Calculated properties

Compound & Space group & System & Theory & Result \\
\hline
LaTa2Ir2 & No. 139 & neutral La_Ta center, 25-atom cell & HSE06 & electronic DOS in a window of about ±0.4 eV centered on the Fermi energy 0.482 states/eV per atom \\
Ag6Au2Al & No. 71 & - & PBEsol & ΔEf -0.09 eV/atom \\
D03 triiron aluminide & - & Hg_Al center, 1 in 8 & r2SCAN & substitutional energy 2.22 eV \\
InSbSnS & No. 160 & (11-20) facet, 9.5 Å film & r2SCAN & ⟨dNN⟩ 2.628 Å; slab thickness d between the centres of the outermost atoms 7.893 Å; minimum nearest-neighbour distance 2.524 Å \\
Rb2AsP2 & No. 69 & neutral v_Rb center (8-fold site), 50-atom cell, from the pure elements & MACE-MPA-0 (machine-learned potential) & energy of formation 1.37 eV \\
wurtzite-derived zinc silicon nitride & - & Nb_Si center, 1 in 8 & HSE12 & calculated largest energy gap near the Fermi level 2.793 eV; calculated energy gap between occupied and unoccupied states 2.054 eV; M_tot per cell 1 Bohr magnetons; maximum site-projected spin moment 0.511 Bohr magnetons \\
Ti3Ru2NiGa2Al & No. 38 & - & r2SCAN & ΔEf -0.62 eV/atom \\
Ge2STe & No. 160 & (11-20) facet, 6.0 Å film & optB86b-vdW & IP 4.85 eV \\